Computed values

Compound	Space group	System	Theory	net magnetic moment μ [μB/atom]
HfSe4V	P2_1/m	atomically thin sheet, 1 layer	r2SCAN+D3(BJ)	0.2